First-principles data

amorphous InGaZnO4 generated with a cooling rate of 270 K/ps, H on metal at an O vacancy holding two H (charge 0) / HSE06 on r2SCAN geometries (remark: such values missed their lab check, which had only other elements; a learned potential made the glass; some sites include a lasting rearrangement of the glass) / magnitude of the ²H NQCC C_Q, 16-site average 0.071 MHz / ²H C_Q magnitude (min. of 16 sites) 0.040 MHz / ²H quadrupole coupling e²qQ/h (C_Q), largest magnitude among 16 sites 0.105 MHz / variability (1 SD) in the magnitude of the ²H QCC (C_Q) across 16 sites 0.015 MHz / size of the quadrupole coupling C_Q of ²H (mean over the 4 sites where it's bonded to 1 Ga and 1 Zn) 0.075 MHz / size of the quadrupole coupling C_Q of ²H (mean over the 3 sites where it's bonded to 1 In and 1 Ga) 0.079 MHz